First-principles data

With r2SCAN-D4//ωB97X-D3(BJ), we obtain for the gas-phase dissociation SnMeI → SnI + CH3 (remark: not checked against measurements) a bond dissociation energy at 0 K of 2.09 eV.
Calculations on the reaction CH4* → CH3* + H* on Al/Ir-terminated IrAl(110) with rev-vdW-DF2 (remark: this method missed its lab check) yield an activation barrier from the adsorbed reactant of 0.64 eV and an energy of the transition state relative to the gas-phase reactant of 0.52 eV.